Simulation summary

PBE0-D3(BJ)//ωB97X-D3(BJ) run on the gas-phase dissociative electron attachment e⁻ + In(CH2Ph)Cl2 → InCl2⁻ + CH2Ph (remark: not checked against measurements) finished: thermochemical threshold at 0 K = -1.17 eV